First-principles data

[r2SCAN on r2SCAN+rVV10 geometries] 2H-WSe₂ (P63/mmc) substitutionally doped with chlorine to 6.7×10²⁰ cm⁻³ (2.08% of the selenium sites), bulk layered compound, periodic impurities in the neutral charge state, lattice vectors from r2SCAN+rVV10 before doping, SOC off (remark: not checked against measurements): shift with doping of the lowest-lying state of the split conduction band minimum (CBM) = -0.116 eV, spectral weight of the lowest sublevel of the split CBM = 46 %, doping-induced energy shift of the second level from the bottom of the split CB edge manifold = -0.013 eV, spectral weight of the second-lowest level of the split conduction band edge = 44 %
[TASK on r2SCAN geometries] hexagonal AlN (P63mc) with Si substituting for 6.25% of the Al atoms (3.0×10²¹ cm⁻³), periodic dopant array, charge state q = 0, cell fixed to the undoped r2SCAN lattice, local symmetry 3m, no SOC (remark: not checked against measurements; another form is close in energy, and other methods may prefer it; its carriers are neither clearly free nor bound; the conduction band edge is ill-defined): shift with doping of the lowest-lying state of the split conduction band minimum (CBM) = -0.985 eV, spectral weight of the lowest sublevel of the split CBM = 32 %, doping-induced energy shift of the second level from the bottom of the split CB edge manifold = 0.113 eV, spectral weight of the second-lowest level of the split conduction band edge = 61 %
[LAK on r2SCAN geometries] S-doped 3C-SiC (F-43m) with 3.12% of the Si sites substituted (1.5×10²¹ cm⁻³), periodic dopant array, charge state q = 0, cell fixed to the undoped r2SCAN lattice, local symmetry 3m, no SOC (remark: not checked against measurements; the conduction band edge is ill-defined): shift with doping of the lowest-lying state of the split conduction band minimum (CBM) = -1.065 eV, spectral weight of the lowest sublevel of the split CBM = 11 %, doping-induced energy shift of the second level from the bottom of the split CB edge manifold = 0.040 eV, spectral weight of the second-lowest level of the split conduction band edge = 66 %, energy shift due to doping of the third-lowest-lying level of the split conduction band bottom = 0.371 eV, spectral weight of the third-lowest level into which the conduction band edge splits = 10 %
[HSE06 on r2SCAN geometries] hexagonal ZnO (P63mc) with Pb substituting for 2.78% of the Zn atoms (1.2×10²¹ cm⁻³), periodic charge-neutral doping, pristine r2SCAN lattice constants, SOC not included (remark: not checked against measurements; the conduction band edge is ill-defined): shift with doping of the lowest-lying state of the split conduction band minimum (CBM) = -1.744 eV, spectral weight of the lowest sublevel of the split CBM = 30 %, doping-induced energy shift of the second level from the bottom of the split CB edge manifold = 0.480 eV, spectral weight of the second-lowest level of the split conduction band edge = 68 %
[TASK on r2SCAN geometries] Sb-substituted diamond (Fd-3m, Sb/(Sb+C) = 0.781%, Sb content 1.4×10²¹ cm⁻³), periodic charge-neutral doping, pristine r2SCAN lattice constants, SOC not included (remark: not checked against measurements): shift with doping of the lowest-lying state of the split conduction band minimum (CBM) = -0.168 eV, spectral weight of the lowest sublevel of the split CBM = 52 %, doping-induced energy shift of the second level from the bottom of the split CB edge manifold = -0.037 eV, spectral weight of the second-lowest level of the split conduction band edge = 44 %
[TASK on r2SCAN geometries] Ce_Sn-doped Zn₂SnO₄ (P₄₁₂₂) at 25% site fraction, 3.1×10²¹ Ce/cm³, periodic charge-neutral doping, pristine r2SCAN lattice constants, SOC not included (remark: not checked against measurements): shift with doping of the lowest-lying state of the split conduction band minimum (CBM) = 0.304 eV, spectral weight of the lowest sublevel of the split CBM = 52 %, doping-induced energy shift of the second level from the bottom of the split CB edge manifold = 0.534 eV, spectral weight of the second-lowest level of the split conduction band edge = 29 %
[TASK on r2SCAN geometries] carbon-doped BP (F-43m) with a dopant concentration of 6.7×10²⁰ atoms/cm³ (1.56% of the boron replaced), periodic charge-neutral doping, pristine r2SCAN lattice constants, SOC not included (remark: not checked against measurements): shift with doping of the lowest-lying state of the split conduction band minimum (CBM) = -0.114 eV, spectral weight of the lowest sublevel of the split CBM = 81 %, doping-induced energy shift of the second level from the bottom of the split CB edge manifold = 0.059 eV, spectral weight of the second-lowest level of the split conduction band edge = 13 %
[LAK on r2SCAN geometries] InSb (F-43m) with Pb on 3.12% of the In sites (4.5×10²⁰ cm⁻³), periodic array of neutral dopants, at the undoped r2SCAN+rVV10 lattice, no spin-orbit coupling (remark: not checked against measurements; its carriers are neither clearly free nor bound; the conduction band edge is ill-defined): majority-spin energy shift due to doping of the lowest-lying state of the split conduction band bottom = -0.338 eV, percentage spectral weight in the lowest-lying majority-spin level of the split conduction band bottom = 52 %, doping-induced shift of the second-lowest majority-spin CBM sublevel = 0.180 eV, percentage spectral weight of the second-lowest split CBM level, majority-spin channel = 45 %
[HSE06 on r2SCAN geometries] MgZnO₂ (Pmc2₁) with 6.25% Mo substitution for Mg (1.3×10²¹ cm⁻³), ordered alloy, periodic array of neutral dopants, at the undoped r2SCAN lattice, site symmetry 1, no spin-orbit coupling (remark: not checked against measurements; another form is close in energy, and other methods may prefer it): majority-spin energy shift due to doping of the lowest-lying state of the split conduction band bottom = -0.978 eV, percentage spectral weight in the lowest-lying majority-spin level of the split conduction band bottom = 9 %, doping-induced shift of the second-lowest majority-spin CBM sublevel = -0.197 eV, percentage spectral weight of the second-lowest split CBM level, majority-spin channel = 88 %
[TASK on r2SCAN geometries] Se_N-doped cubic BN (F-43m) at 6.25% N-site occupancy (5.3×10^21 cm^-3), periodic charge-neutral doping, pristine r2SCAN lattice constants, SOC not included (remark: not checked against measurements): shift with doping of the lowest-lying state of the split conduction band minimum (CBM) = -1.028 eV, spectral weight of the lowest sublevel of the split CBM = 31 %, doping-induced energy shift of the second level from the bottom of the split CB edge manifold = -0.192 eV, spectral weight of the second-lowest level of the split conduction band edge = 66 %
[TASK on r2SCAN geometries] MgZnO2 (Pmc21) with Sn on 6.25% of the Zn sites (1.3×10²¹ cm⁻³), ordered alloy, periodic array of neutral dopants, at the undoped r2SCAN lattice, no spin-orbit coupling (remark: not checked against measurements; the conduction band edge is ill-defined): shift with doping of the lowest-lying state of the split conduction band minimum (CBM) = -2.155 eV, spectral weight of the lowest sublevel of the split CBM = 24 %, doping-induced energy shift of the second level from the bottom of the split CB edge manifold = 0.455 eV, spectral weight of the second-lowest level of the split conduction band edge = 73 %
[LAK on r2SCAN geometries] 4H-SiC (P63mc) doped with selenium to 1.3×10²¹ cm⁻³ (2.78% of the silicon sites), neutral dopant in a periodic supercell, quasi-cubic site with 4 C neighbors, undoped r2SCAN lattice parameters, 3m site symmetry, without SOC (remark: not checked against measurements; another form is close in energy, and other methods may prefer it): shift with doping of the lowest-lying state of the split conduction band minimum (CBM) = -0.243 eV, spectral weight of the lowest sublevel of the split CBM = 68 %, doping-induced energy shift of the second level from the bottom of the split CB edge manifold = 0.311 eV, spectral weight of the second-lowest level of the split conduction band edge = 19 %
[TASK on r2SCAN+rVV10 geometries] 2H-WSe₂ (P63/mmc) substitutionally doped with rhenium to 5.0×10²⁰ cm⁻³ (3.12% of the tungsten sites), bulk vdW solid, neutral dopant array, undoped-host lattice parameters from r2SCAN+rVV10, site point group mm2, SOC off (remark: not checked against measurements; another form is close in energy, and other methods may prefer it): shift due to doping of the lowest-lying minority-spin state of the split conduction band minimum (CBM) = -0.100 eV, spectral weight of the lowest level of the split conduction band edge (minority spin) = 56 %, change in energy with doping of the next-to-lowest level split from the bottom of the conduction band, for minority spin = 0.033 eV, spectral weight of the second-lowest minority-spin level derived from the conduction-band edge = 11 %, minority-spin doping-induced shift of the third-lowest split conduction band edge level = 0.096 eV, spectral weight of the third-lowest level into which the conduction band edge splits, minority spin = 27 %
[HSE06 on r2SCAN geometries] In2O3 (Ia-3) with Te on 3.12% of the In sites (9.5×10²⁰ cm⁻³), periodic array of neutral dopants, site beside 6 O, at the undoped r2SCAN lattice, site symmetry 3, no spin-orbit coupling (remark: not checked against measurements; another form is close in energy, and other methods may prefer it): shift with doping of the lowest-lying state of the split conduction band minimum (CBM) = -1.640 eV, spectral weight of the lowest sublevel of the split CBM = 24 %, doping-induced energy shift of the second level from the bottom of the split CB edge manifold = 0.239 eV, spectral weight of the second-lowest level of the split conduction band edge = 74 %